Calculated properties

Cu3La3Sb4 in I-43d, gap: HSE06, wavelength: 589, thickness: 500 by r2SCAN+rVV10 with independent particles and HSE06's gap, where absorption reaches 1 per μm (remark: by direct transitions alone, 0.18 eV above the indirect gap) → absorption onset (α = 1 μm⁻¹) 0.72 eV
PtScP in F-43m by hybrid DFT (HSE06) → computed E_g^dir 0.68 eV
Bi9O8Cl11 in P-1, without spin polarization by r2SCAN+rVV10 → mass per unit volume 6.62 g/cm^3, E_coh per atom 3.58 eV atom⁻¹
CdI2 in R-3m by HSE06+D3 → enthalpy of formation -0.68 eV atom⁻¹; vs experimental value: CdI2 (hexagonal): formation enthalpy -203.3 kJ/mol (298 K)
TaCuNa2Se4 in Fddd by hybrid DFT (HSE06) → enthalpy of formation -0.91 eV atom⁻¹
FeTa2VO8 in P2 by r2SCAN+U → net magnetization 0.00 μB per atom
IrMgO4 in I41md by DFT (r2SCAN) → site magnetic moment (max.) 0.85 μB, μ_0M 0.00 T, magnitude of the spin polarization at the Fermi level 0.0 %, lowest energy among non-FM spin configurations, referenced to FM -129.3 meV per magnetic atom
As5N2S8Br5 in P1 by r2SCAN+rVV10 → atomic volume 27.3 Å³ per atom